| compound | symmetry | functional | remark | highest zone-center phonon frequency [cm-1] |
|---|---|---|---|---|
| ScBi2FeO6 | R-3 | MACE-MPA-0 (machine-learned potential) | without LO-TO splitting | 611 |